crystal & case & method & remark & valence-band edge referenced to that of the wurtzite film, with anion-site alignment [eV] & ΔEc (conduction-band edge minus that of the wurtzite film, anion-referenced) [eV] \\
\hline
layered hexagonal phase of GaN with a gadolinium cation fraction of 33.3%, constrained to stay flat & clamped to the wurtzite phase's (0001) plane at -2% biaxial strain, one quasi-random Ga32Gd16N48 cell & HSE06 on r²SCAN+rVV10 geometries & not checked against measurements; 4f levels left out & 0.53 & -0.32 \\
GaN, layered hexagonal, buckling suppressed by constraint, cation-site dopants Zn (16.7%) and Zr (16.7%) & clamped to the wurtzite phase's (0001) plane at +2% biaxial strain, one quasi-random Ga32Zn8Zr8N48 cell & HSE06 on r²SCAN+rVV10 geometries & not checked against measurements & 0.29 & 0.26 \\